According to r²SCAN ΔSCF, a Ga atom (neighbours O at 1.92, 1.93, 2.00 and 2.09 Å; H at 1.56 Å; nearest metal Ga at 2.92 Å; 1.56 Å from the defect) at an O vacancy with one H 3.0 Å away (charge -1; as H on metal; the missing O was bonded to 3 Ga; the metals nearest to the vacant site are Ga at 1.0 Å, Ga at 1.8 Å, Ga at 2.5 Å, Ga at 3.0 Å and Ga at 3.2 Å) in amorphous Ga2O3 (remark: not checked against measurements; a learned potential made the glass; metals trap two of the electrons; includes a lasting rearrangement of the glass; without the cell's charged background, about 0.2 eV higher per unit of positive charge) has an EB(Ga 2p) − ⟨EB(Ga 2p, defect-free film)⟩ of -0.71 eV.
At the r²SCAN ΔSCF on HSE06 geometries level, a Ga atom (bonded to 3 N at 1.98 to 2.10 Å and 1 Ga at 2.67 Å; 1.8 Å from the defect's centre; 1.7 Å into the Al0.25Ga0.75N from the interface at the Ga face (0001) of GaN) at an N vacancy (charge -1; 1.0 Å into the Al0.25Ga0.75N from the interface at the Ga face (0001) of GaN) in a stack of pseudomorphic Al0.25Ga0.75N/GaN(0001) (remark: atoms' shifts narrowly missed their lab check; one small model of the interface; the alloy is an ordered stand-in; includes this model's interface dipole) shows a Ga 2p binding energy minus its average over interior sites of the GaN without the defect of -0.73 eV.
According to HSE06 ΔSCF on r²SCAN geometries, a Ga atom (neighbours O at 1.83, 1.86, 1.86 and 1.87 Å; nearest metal Ga at 2.91 Å; 2.4 Å from the defect) at interstitial H (charge +1; as a hydroxyl; nearest metals Ga at 2.4 Å, Zn at 2.4 Å, Ga at 2.7 Å, Ga at 2.7 Å and Zn at 2.9 Å) in non-crystalline Ga-Zn oxide of metal composition Ga:Zn = 1:1 (remark: not checked against measurements; a learned potential made the glass; includes a lasting rearrangement of the glass; without the cell's charged background, about 0.2 eV higher per unit of positive charge) has an EB(Ga 2p) − ⟨EB(Ga 2p, defect-free film)⟩ of 0.52 eV.
At the r²SCAN ΔSCF level, a Ga atom (with a share of the trapped electrons; neighbours O at 1.83, 1.91 and 1.94 Å; nearest metal Ga at 2.43 Å; 2.36 Å from the defect) at an O vacancy holding one H (charge -1; as H on metal; the missing O was bonded to 2 In and 1 Ga; nearest metals In at 1.6 Å, Ga at 2.4 Å, In at 2.4 Å, Ga at 2.8 Å and Zn at 3.1 Å) in a-In–Ga–Zn–O with cation ratio In:Ga:Zn = 2:3:1 (remark: not checked against measurements; a learned potential made the glass; metals trap two of the electrons, and in HSE06 such forms are almost never as stable as charge +1; without the cell's charged background, about 0.2 eV higher per unit of positive charge) shows an EB(Ga 2p) − ⟨EB(Ga 2p, defect-free film)⟩ of -0.31 eV.
According to HSE06 ΔSCF on r²SCAN geometries, a Ga atom (with a share of the trapped electrons; neighbours O at 1.90, 1.96 and 1.99 Å; nearest metal Zn at 2.60 Å; 1.54 Å from the defect) at an O vacancy (charge 0; the missing O was bonded to 1 Ga and 2 Zn; nearest metals Ga at 1.5 Å, Zn at 1.6 Å, Zn at 2.5 Å, Ga at 3.2 Å and Ga at 3.5 Å) in non-crystalline Ga-Zn oxide of metal composition Ga:Zn = 5:1 (remark: not checked against measurements; a learned potential made the glass) has an EB(Ga 2p) − ⟨EB(Ga 2p, defect-free film)⟩ of -0.68 eV.
At the HSE06 ΔSCF on r²SCAN geometries level, a Ga atom (neighbours O at 1.87, 1.90, 1.90, 1.94 and 2.03 Å; nearest metal Ga at 2.88 Å) in non-crystalline Ga-Zn oxide of metal composition Ga:Zn = 2:1 (sample 8, generated by quenching, no defect introduced) (remark: not checked against measurements; a learned potential made the glass) shows an EB(Ga 2p) − ⟨EB(Ga 2p, defect-free film)⟩ of -0.33 eV.
According to HSE06 ΔSCF on r²SCAN geometries, a Ga atom (neighbours O at 1.84, 1.88, 1.95 and 1.97 Å; H at 1.80 Å; nearest metal Ga at 2.76 Å; 1.8 Å from the defect) at interstitial H (charge -1; as H on metal; nearest metals Ga at 1.8 Å, In at 2.0 Å, In at 2.1 Å, Ga at 3.0 Å and Ga at 3.6 Å) in non-crystalline In-Ga oxide of metal composition In:Ga = 1:2 (remark: not checked against measurements; a learned potential made the glass; usually not the lowest form at this charge; without the cell's charged background, about 0.2 eV higher per unit of positive charge) has an EB(Ga 2p) − ⟨EB(Ga 2p, defect-free film)⟩ of 0.05 eV.
According to r²SCAN ΔSCF, a Ga atom (neighbours O at 1.86, 1.91, 2.06 and 2.12 Å; H at 1.58 Å; nearest metal Ga at 3.17 Å; 1.58 Å from the defect) at an O vacancy holding one H (charge -1; as H on metal; the missing O was bonded to 3 Ga; nearest metals Ga at 1.6 Å, Ga at 1.8 Å, Ga at 2.5 Å, Ga at 3.4 Å and Ga at 3.6 Å) in non-crystalline In-Ga oxide of metal composition In:Ga = 1:5 (remark: not checked against measurements; a learned potential made the glass; metals trap two of the electrons, and in HSE06 such forms are almost never as stable as charge +1; without the cell's charged background, about 0.2 eV higher per unit of positive charge) has an EB(Ga 2p) − ⟨EB(Ga 2p, defect-free film)⟩ of 0.08 eV.